Calculated properties

Cs4KSiBiAs2 (P21/m, monoclinic), (10-1) surface plane
functional: DFT (r2SCAN)
surface energy σ: 0.14 J/m^2

KGa3Al2SnP6 (P3m1, trigonal), (11-22) surface plane
functional: DFT (r2SCAN)
remark: may be polar
surface energy σ: 0.93 J/m^2

ordered LaTa0.5Nb0.5ON2 (P1, triclinic), (010) surface plane
functional: DFT (r2SCAN)
surface energy σ: 1.63 J/m^2

Dy3PbB (Pm-3m, cubic), (110) surface plane
functional: DFT (r2SCAN)
surface energy σ: 1.24 J/m^2

WMoS4 (P-6m2), (11-28) surface
functional: r²SCAN+rVV10
surface energy σ: 1.45 J/m^2

Sc2O3 (scandium oxide) (R-3c, rhombohedral), (11-20) surface plane
functional: DFT (r2SCAN)
surface energy σ: 1.67 J/m^2

SrClF3 (P-6m2, hexagonal), (10-11) surface plane
functional: DFT (r2SCAN)
remark: perhaps lowered by a distortion
surface energy σ: 0.32 J/m^2

CsAu9Ga16 (P4/mmm, tetragonal), (001) surface plane
functional: r²SCAN+rVV10
surface energy σ: 0.43 J/m^2

Ta2NbWMo2N4 (Amm2, orthorhombic), (001) surface plane
functional: DFT-PBEsol
surface energy σ: 1.44 J/m^2

HfMo2 (Fd-3m, cubic), (111) surface plane
functional: DFT (r2SCAN)
surface energy σ: 3.02 J/m^2

Pb5Ti5O14 (P1), (122) surface
functional: r²SCAN+U
remark: may be polar
surface energy σ: 0.75 J/m^2

YNb2N4 (Cmcm, orthorhombic), (001) surface plane
functional: DFT (r2SCAN)
surface energy σ: 1.67 J/m^2

Li2Sn2S3 (C2/m, monoclinic), (20-1) surface plane
functional: r²SCAN+rVV10
surface energy σ: 0.34 J/m^2

CsRb2Hf3Ge3TaO16 (Cm), (110) surface
functional: DFT (r2SCAN)
surface energy σ: 0.69 J/m^2

Rh3InBi2 (P-6m2, hexagonal), (10-10) surface plane
functional: r²SCAN+rVV10
surface energy σ: 1.30 J/m^2

tetragonal bismuth ferrite, (111) surface plane
functional: r²SCAN+U
surface energy σ: 0.96 J/m^2

BeB6C (C2/m, monoclinic), (10-1) surface plane
functional: DFT (r2SCAN)
surface energy σ: 2.84 J/m^2

YCoN (P42/mmc, tetragonal), (101) surface plane
functional: DFT (r2SCAN)
surface energy σ: 1.61 J/m^2

gadolinium aluminate perovskite, (112) surface plane
functional: DFT (r2SCAN)
surface energy σ: 1.58 J/m^2

TiO2 (titanium dioxide) (P42/nmc, tetragonal), (102) surface plane
functional: DFT (r2SCAN)
surface energy σ: 0.64 J/m^2
experimental value: TiO2 (rutile, P42/mnm): mean surface energy 2.2 J/m² (surface enthalpy)

Co3RhSn3Ge3Te6 (R3, rhombohedral), (01-12) surface plane, without spin polarization
functional: DFT (r2SCAN)
remark: may be polar
surface energy σ: 0.87 J/m^2

Cs3AsTe3 (R3m, rhombohedral), (31-42) surface plane
functional: r²SCAN+rVV10
remark: may be polar
surface energy σ: 0.31 J/m^2

WMoTe4 (P-6m2), (0001) surface
functional: r²SCAN+rVV10
surface energy σ: 0.17 J/m^2

ordered Na0.5Li0.5Ca2SbO (I4/mmm, tetragonal), (100) surface plane
functional: r²SCAN+rVV10
surface energy σ: 1.13 J/m^2